Simulation summary

Q: What does DFT-PBEsol give for cubic RuAgGaAl [F4̄3m, cubic]?
A: The bulk elastic modulus is 163 GPa.

Task: estimate the PET-OMat-S (machine-learned potential) result for trigonal Fe₂Ga₃ [P3̄m1, trigonal].
Answer: bulk elastic modulus 102 GPa

Q: What does DFT (LDA) give for LiNbOsGe [F-43m]?
A: The bulk elastic modulus is 207 GPa.

Task: estimate the SOGGA11 result for CdHg3ZnSe5 [Imm2].
Answer: bulk elastic modulus 37 GPa

Task: estimate the PET-OMat-S (machine-learned potential) result for orthorhombic CdZn₃S₂Se₂ [Amm2, orthorhombic].
Answer: bulk elastic modulus 57 GPa

Task: estimate the HSE06+D3(BJ) result for monoclinic Zr₂SnS₆ [C2/m, monoclinic].
Answer: bulk elastic modulus 44 GPa

Task: estimate the PET-OMAD-S (machine-learned potential) result for trigonal SrCa₂S₃ [P3̄m1, trigonal].
Answer: bulk elastic modulus 57 GPa

Task: estimate the MACE-MPA-0 (machine-learned potential) result for trigonal NbW₂Mo₂C₅ [P3m1, trigonal].
Answer: bulk elastic modulus 404 GPa

Q: What does DFT-PBEsol give for rhombohedral Y₂ZnGeO₆ [R3, rhombohedral]?
A: The bulk elastic modulus is 129 GPa.

Task: estimate the DFT-PBEsol result for cubic LiYPtSi [F4̄3m, cubic].
Answer: bulk elastic modulus 117 GPa

Task: estimate the DFT-PBEsol result for HfTa3Ti6Ir2 [R3m].
Answer: bulk elastic modulus 179 GPa

Q: What does PET-MAD-S 1.6 (machine-learned potential) give for hexagonal SrCu₂Si [P6₃/mmc, hexagonal]?
A: The bulk elastic modulus is 71 GPa.